When the (11-20) surface of corundum-type Ti2O3 (R-3c) is calculated with r2SCAN, the work function is 3.7 eV. Experiment gives Ti2O3 (R-3c) a work function of 3.9 eV (single crystal, (10-12) face, UHV cleaved).
When the (11-22) surface of AcAu2 (P6/mmm, no. 191) is calculated with r2SCAN+rVV10, the work function is 3.1 eV.
We ran r2SCAN on the (111) surface of Mo3Ru (Pm-3n, no. 223) and found that its work function is 4.2 eV.
We ran r2SCAN on the (201) surface of Ga4Mn3 (C2/m, no. 12) and found that its work function is 4.3 eV.
We ran r2SCAN on the (0001) surface of GaIrMn (P63/mmc, no. 194) and found that its work function is 3.9 eV.
We ran r2SCAN on the (103) surface of α-MoSi2 and found that its work function is 4.6 eV. Experiment gives MoSi2 (I4/mmm) a work function of 4.5 eV.
When the (01-15) surface of Cu3GaMg2 (R-3m, no. 166) is calculated with r2SCAN, the work function is 4.1 eV.
We ran r2SCAN+rVV10 on the (02-21) surface of C2LaTh (R-3m, no. 166) and found that its work function is 2.7 eV.